DFT results

LDA predicts that monoclinic Ge4S2TeSe [Pm, no. 6] (1:1 superlattice) (remark: doubtful: it includes the strain energy of another functional's geometry) has an E_f of -0.18 eV/atom.
WC predicts that Ba2AsPBr2 [Pc] (2 + 2 superlattice) (remark: doubtful: it includes the strain energy of another functional's geometry) has an E_f of -1.14 eV/atom.
LDA predicts that monoclinic ordered InSb0.75As0.25 [Cm, no. 8] has an E_f of -0.11 eV/atom.
PET-OMat-S (machine-learned potential) predicts that orthorhombic ordered In0.5Ga0.5Sb [C222, no. 21] has an E_f of 0.02 eV/atom.